Computed values

crystal & symmetry & functional & result \\
\hline
Ag2Cl2HgSe & #36 & r2SCAN+rVV10 & energy above hull 29 meV/atom; cohesive energy 2.59 eV/atom; density 6.56 g/cm³; formation energy with spin-orbit coupling -0.518 eV/atom \\
Bi2CoTi4 & #140 & r2SCAN meta-GGA & states at Fermi level with spin-orbit coupling 0.54 per eV per atom \\
AlLi4O6Tc & #5 & r2SCAN meta-GGA & electrons per atom (filled shells, Al 3p) 0.6; band centre from the Fermi level (filled shells, Al 3p) -5.48 eV; electrons per atom (filled shells, Tc 4d) 4.6; band centre from the Fermi level (filled shells, Tc 4d) -4.64 eV; electrons per atom (filled shells, O 2p) 5.1; band centre from the Fermi level (filled shells, O 2p) -3.90 eV \\
Ba2PtSb2 & C2/m & r2SCAN+rVV10 & interband ε2 (0.5 eV) 13; interband ε2 (0.75 eV) 11; interband ε2 (1 eV) 9.9; interband ε2 (1.25 eV) 12; interband ε2 (1.5 eV) 14; interband ε2 (2 eV) 11 \\
Ag3BaSi2 & #12 & r2SCAN meta-GGA & width of hyperbolic range 0.00 eV; mean interband ε2 from 800 to 2500 nm 24 \\
BaCaPt2Sn2 & P-3m1 & r2SCAN meta-GGA & resistivity times mean free path along worst axis 64.6 ×10⁻¹⁶ Ω m² \\
Mg2Sb2Yb & #164 & r2SCAN+rVV10 & field gradient Vzz (Mg) 0.04 ×10²¹ V/m²; field gradient Vzz (Sb) 1.01 ×10²¹ V/m²; field gradient's asymmetry (Sb) 0.00; quadrupole coupling size (Sb) 13.3 MHz; highest NQR line (Sb) 3.99 MHz \\
O6Rb3RuSr2 & #12 & r2SCAN shifted to the HSE06 gap & onset of direct absorption at 1 per μm 3.12 eV; calculated onset above band gap 0.08 eV; onset of direct absorption at 10 per μm 3.21 eV; direct absorption at 589 nm 0.00 per μm; efficiency of an ideal solar cell 0.5 μm thick by direct absorption 2.3 % \\
CaPRh & #109 & r2SCAN meta-GGA & shear modulus 39.6 GPa; Young's modulus 106 GPa; Poisson ratio 0.34; density 5.06 g/cm³; hydrostatic bulk modulus 105 GPa; universal anisotropy index 0.16 \\
LaY5Ag4 & P4/mmm & r2SCAN meta-GGA & width of hyperbolic range 0.00 eV; mean interband ε2 from 800 to 2500 nm 38 \\
AlBaSn2 & #63 & r2SCAN meta-GGA & absorption of a small sphere in water (400 to 700 nm) 14 μm²/μm³; absorption of a small sphere in water (700 to 1350 nm) 6.5 μm²/μm³ \\
Ca2In3Zn & #8 & r2SCAN meta-GGA & elastic constant (C44) 33.0 GPa; elastic constant (C55) 28.5 GPa; elastic constant (C66) 31.9 GPa; elastic constant (C15) 5.9 GPa; elastic constant (C25) 5.8 GPa; elastic constant (C35) 3.2 GPa \\